DFT results

crystal & symmetry & case & method & remark & substitution energy [eV] \\
\hline
Fe2Si & P-3m1 & Ge_Si, sublattice concentration 1/12 & BEEF-vdW & doubtful: it includes the strain energy of another functional's geometry & 1.09 \\
As3MgRh4Sr2 & C222 & Sn_As (4-fold site), sublattice concentration 1/9 & DFT-LDA & doubtful: it includes the strain energy of another functional's geometry & 0.05 \\
As2B5P2Sb & Imm2 & Ga_B (next to 2 As and 2 Sb), sublattice concentration 1/25 & GGA-PBEsol & - & 1.25 \\
AsTa & I41md & W_As, sublattice concentration 1/18 & r²SCAN & - & 4.53 \\
Ag7Au3In2 & P3m1 & Li_Ag (site 1 of 7), sublattice concentration 1/28 & HSE & doubtful: it includes the strain energy of another functional's geometry & -0.74 \\
CaMnSe3Sr & Cmcm & I_Se (6-fold site), sublattice concentration 1/18 & r²SCAN & not the ground state & 2.05 \\
As5Ca8P & I-4 & Si_As (site 1 of 2), sublattice concentration 1/10 & DFT-LDA & doubtful: it includes the strain energy of another functional's geometry & 2.16 \\
Sr2ZnTe2F2 & P-4m2 & Br substituting for F (site 2 of 2), 1 in 8 & SCAN+rVV10 & doubtful: it includes the strain energy of another functional's geometry & 4.05 \\
AgGaSe4Zn2 & I-42m & Cl_Se, sublattice concentration 1/16 & r²SCAN & - & 0.98 \\
Zr5AlSb3 & P63/mcm & Si substituting for Al, 1 in 4 & GGA-PBEsol & - & -1.09 \\
NiPd2 & C2/m & Co_Pd (12-fold site), sublattice concentration 1/24 & GGA-PBEsol & - & 0.12 \\
Co2PtTe4 & I41/amd & Se_Te, sublattice concentration 1/16 & PET-OMat-S (machine-learned potential) & - & 0.04 \\
FeIr3 & P4/mmm & Be substituting for Ir (site 1 of 2), 1 in 24 & GGA-PBEsol & - & -0.16 \\
Hf3Ru4Al & R-3m & W substituting for Hf (14-fold site), 1 in 12 & PET-MAD-S 1.6 (machine-learned potential) & - & 1.62 \\
CaCl6CsMn & C2 & O_Cl (site 1 of 3), sublattice concentration 1/18 & r²SCAN & - & 0.57 \\
MoVSe4 & Pmma & Cl substituting for Se (next to 1 Mo and 2 V), 1 in 16 & SevenNet-0 (machine-learned potential) & doubtful: it includes the strain energy of another functional's geometry & -0.37 \\
PdAl & P213 & Ge substituting for Pd, 1 in 16 & GGA-PBEsol & doubtful & 2.39 \\
SSn2Te & Pmc21 & Se_Te, sublattice concentration 1/8 & GGA-PBEsol & - & -0.45 \\
C2Nb2Ti & C2/c & Si_C, sublattice concentration 1/12 & rev-vdW-DF2 & doubtful: it includes the strain energy of another functional's geometry & 3.27 \\
hexagonal GeSb4Te7 & - & Re_Sb (site 1 of 2), sublattice concentration 1/12 & rVV10 & doubtful & 2.22 \\
S4Se4Sn3W & R3m & P_S (next to 3 Sn), sublattice concentration 1/8 & SevenNet-l3i5 (machine-learned potential) & - & 1.16 \\
NiV7 & Im-3m & Cu_Ni, sublattice concentration 1/4 & rev-vdW-DF2 & doubtful: it includes the strain energy of another functional's geometry & 0.82 \\
B2 AlIr & - & W_Ir, sublattice concentration 1/16 & AM05 & doubtful: it includes the strain energy of another functional's geometry & 2.47 \\
delafossite CuInO2 & R-3m & Pt_In, sublattice concentration 1/7 & GGA-PBEsol & - & 3.57 \\